Computed values

compound & case & method & remark & mean length of the stretching bonds [Å] \\
\hline
hydroxylated (101) face of α-cristobalite SiO$_{2}$ with 4.9 OH nm⁻² present as single silanols & band of the O-H stretch of OH bonded to Hf (the 2nd highest in wavenumber of 3 such; one mode per cell) at the reacting site after the step O-Hf(C5H5)(OH)2* + H2O → O-Hf(OH)3* + CpH (earlier: HfCp(NMe2)3 binds at O-H and loses NMe2 as HNMe2, then H2O replaces the grafted group's NMe2 with OH, releasing HNMe2 (twice)), simulation cell of 1.6 nm² & GGA-PBEsol & the product may have lower forms & 0.968 \\